Simulation summary

Compound & Case & Method & Remark & QCC C_Q for In-115 [MHz] & Asymmetry parameter η of the electric field gradient tensor \\
\hline
glassy InGaZnO$_4$ & In atom (bonded to 6 O at 2.07 to 2.28 Å), quenched structure 2, no defects & r2SCAN & such values missed their lab check, which had only other elements; a learned potential made the glass & -150 & 0.36 \\